Simulation summary

NiTe₂O₅ (space group Pnma) | r2SCAN+U | shear modulus G: 27 GPa | Young's modulus (Y): 70 GPa
Ni₈Ge₂B₃ (space group Pmmn) | r2SCAN meta-GGA | shear modulus G: 91 GPa | Young's modulus (Y): 240 GPa
chromium titanium telluride (CrTi₂Te₄) (space group C2/m) | r2SCAN meta-GGA | shear modulus G: 33 GPa | Young's modulus (Y): 82 GPa
Ga₄GeAs₂Te (space group I4̄2m) | r2SCAN+rVV10 | shear modulus G: 40 GPa | Young's modulus (Y): 99 GPa
Sr3Cr2O8 (space group R-3m) | r2SCAN meta-GGA | shear modulus G: 37 GPa | Young's modulus (Y): 99 GPa
hafnium titanium nitride (HfTi₂N₄) (space group Fd3̄m) | r2SCAN meta-GGA | shear modulus G: 89 GPa | Young's modulus (Y): 237 GPa
intermetallic DyZrSn (space group P4/nmm) | r2SCAN meta-GGA | shear modulus G: 37 GPa | Young's modulus (Y): 97 GPa
zinc selenide (ZnSe) (space group Fm3̄m) | r2SCAN meta-GGA | shear modulus G: 41 GPa | Young's modulus (Y): 105 GPa [measured: ZnSe (F-43m): shear modulus 28.5 GPa (polycrystal), Young's modulus 67 GPa (polycrystal, standard CVD)]
intermetallic NiPd₄Al (space group Cmmm) | r2SCAN meta-GGA | shear modulus G: 61 GPa | Young's modulus (Y): 165 GPa
Sc4Co4Ge7 (space group I4/mmm) | r2SCAN meta-GGA | shear modulus G: 87 GPa | Young's modulus (Y): 212 GPa
strontium yttrium oxide (Sr₃Y₄O₉) (space group R32) | r2SCAN meta-GGA | shear modulus G: 51 GPa | Young's modulus (Y): 134 GPa
copper aluminum bromide (CuAlBr₄) (space group P4̄2c) | r2SCAN meta-GGA | shear modulus G: 8 GPa | Young's modulus (Y): 20 GPa
barium nickel silicide (BaNi₂Si₂) (space group I4/mmm) | r2SCAN meta-GGA | shear modulus G: 26 GPa | Young's modulus (Y): 69 GPa
As4S10 (space group R3c) | r2SCAN meta-GGA | shear modulus G: 2 GPa | Young's modulus (Y): 5 GPa
BaSr2Ti2O7 (space group I4/mmm) | r2SCAN meta-GGA | shear modulus G: 90 GPa | Young's modulus (Y): 225 GPa
hafnium aluminum carbide (Hf₃AlC) (space group Cmcm) | r2SCAN meta-GGA | shear modulus G: 110 GPa | Young's modulus (Y): 266 GPa